DFT results

crystal, system, functional, remark, "energy of the switched state relative to the initial state, with the dopant sites unchanged [meV per formula unit]", spontaneous polarization Ps (half the switched charge along c) [μC/cm²]
polar orthorhombic (Pca21) ZrO2 with In on 6.25% of the cation sites and compensating vacancies on 1.56% of the O sites, "(001) film at -2% biaxial strain, one quasi-random Zr30In2O63 cell, uniform polarization reversal with oxygen crossing the cation planes, through Pbcm", LDA, not checked against measurements, 10.8, 67.5
"Ca- and W-codoped o-HfO₂ (Pca2₁), Ca at 3.12% and W at 3.12% of the cation sublattice", "stress-free, one quasi-random Hf30CaWO64 cell, uniform polarization reversal with the polar and spacer layers swapping roles", LDA, not checked against measurements, 0.2, 56.4
"Y- and Ta-codoped o-HfO₂ (Pca2₁), Y at 6.25% and Ta at 6.25% of the cation sublattice", "(001) film at +2% biaxial strain, one quasi-random Hf28Y2Ta2O64 cell, uniform polarization reversal through the tetragonal structure", r2SCAN+rVV10, "not checked against measurements; the tetragonal structure is no minimum here, so the path may pass by others", -3.6, 45.4
"Y- and W-codoped o-HfO₂ (Pca2₁), Y at 12.5% and W at 6.25% of the cation sublattice", "stress-free, one quasi-random Hf26Y4W2O64 cell, uniform polarization reversal through the tetragonal structure", LDA, not checked against measurements, -1.1, 53.1